TiW2AlC2 (P6_3/mmc), +3% biaxial strain in the (0001) plane | HSE06 | mean density of states in a window of roughly ±0.4 eV centred on EF: 0.350 states/eV per atom
NaPb2Fe2N3 (C2/c) | MVS | mean density of states in a window of roughly ±0.4 eV centred on EF: 0.456 states/eV per atom
BaCrF6 (R-3m), spins ferromagnetic | SOGGA | mean density of states in a window of roughly ±0.4 eV centred on EF: 0.507 states/eV per atom | electron spin polarization in an energy window around EF: 100 % | maximum site-projected spin moment: 1.911 μB
NbMo3S2Se6 (P3m1) | LDA | mean density of states in a window of roughly ±0.4 eV centred on EF: 0.226 states/eV per atom
Zr4NO (I41md) | PBEsol | mean density of states in a window of roughly ±0.4 eV centred on EF: 0.492 states/eV per atom
Cu7S5SeTe (R3m) | PBEsol | mean density of states in a window of roughly ±0.4 eV centred on EF: 0.741 states/eV per atom
Cd4Zn3S2Se5 (R3m) | BEEF-vdW | mean density of states in a window of roughly ±0.4 eV centred on EF: 0.276 states/eV per atom
Cu3AuAg2Zn8 (Pm), at 5 GPa | LDA (remark: doubtful: the cells may differ in a second way, such as a distortion that only some of them made, so their differences needn't come from the stated change) | mean density of states in a window of roughly ±0.4 eV centred on EF: 0.273 states/eV per atom